Calculated properties

Formula & Space group & Case & Method & Remark & Result \\
\hline
Sc$_{3}$Ru$_{2}$Al & P4/mmm & - & r2SCAN & - & lowest zone-center optical phonon frequency (negative if imaginary) 112.7 cm⁻¹ \\
spinel Si$_{3}$N$_{4}$ & - & +1% biaxial strain in the (111) plane & non-SCC DFTB (tight binding) & - & lowest zone-center optical phonon frequency (negative if imaginary) -470.0 cm⁻¹ \\
Sn4GeS4Se6 & P3m1 & - & PET-OMAD-S+D3(BJ) (machine-learned potential) & doubtful: it relaxed to a cell whose proportions differ from the given one's by over 8% & lowest zone-center optical phonon frequency (negative if imaginary) 18.53 cm⁻¹ \\
ZrNb$_{2}$TaS$_{8}$ & P3m1 & - & r2SCAN+D3(BJ) & - & lowest zone-center optical phonon frequency (negative if imaginary) 14.35 cm⁻¹ \\
SrPbN$_{2}$ & I$\bar{4}$2d & - & PBEsol & - & lowest zone-center optical phonon frequency (negative if imaginary) 99.51 cm⁻¹ \\
AlIn$_{3}$Se$_{4}$ & Pm$\bar{3}$m & on the lattice of AlIn3Te4 & LDA & - & lowest zone-center optical phonon frequency (negative if imaginary) -132.7 cm⁻¹ \\
cubic MgTi$_{2}$O$_{4}$ & - & +2% biaxial strain in the (110) plane & PET-OMat-S (machine-learned potential) & - & lowest zone-center optical phonon frequency (negative if imaginary) 146.3 cm⁻¹ \\
SrRuP & P4/nmm & - & SevenNet-0 (machine-learned potential) & - & lowest zone-center optical phonon frequency (negative if imaginary) 54.23 cm⁻¹ \\
SrP$_{2}$O$_{6}$ & C2/m & - & PBEsol & doubtful: two programs disagree under PBEsol & lowest zone-center optical phonon frequency (negative if imaginary) -168.9 cm⁻¹ \\
Ba2InO3F & P4/nmm & +2% biaxial strain in the (001) plane & PBEsol & - & lowest zone-center optical phonon frequency (negative if imaginary) 39.10 cm⁻¹; one-third of the trace of the high-frequency dielectric tensor 3.982; n$_{∞}$ (orientational average) 1.995; birefringence (n$_{e}$ − n$_{o}$) -0.058 \\
In2GaAlO6 & P-6m2 & +1.6% biaxial strain in the (0001) plane & PBEsol & - & lowest zone-center optical phonon frequency (negative if imaginary) 87.86 cm⁻¹; lattice thermal conductivity (κ$_{xx}$ + κ$_{yy}$ + κ$_{zz}$)/3 at 300 K 16.79 W/(m·K); κ$_{L}$ perpendicular to c at 300 K 17.24 W/(m·K); c-axis component of the lattice thermal conductivity tensor at 300 K 15.88 W/(m·K); Tr(κ$_{L}$)/3 at 300 K with zero isotopic mass variance 16.83 W/(m·K) \\
MgCd$_{2}$HgS$_{4}$ & I$\bar{4}$2m & +0.5% biaxial strain in the (001) plane & r2SCAN & - & lowest zone-center optical phonon frequency (negative if imaginary) 42.43 cm⁻¹; one-third of the trace of the high-frequency dielectric tensor 5.498; n$_{∞}$ (orientational average) 2.345 \\